Compound  Symmetry  Method  g(EF) [per eV per atom]
As3La2NiPt4  P-4m2  r²SCAN  0.63
Ca4InSnP2  Amm2  r2SCAN+rVV10  0.26
Au6NiZn5  Immm  r²SCAN  0.34
Co4NbZn  F-43m  r²SCAN  1.14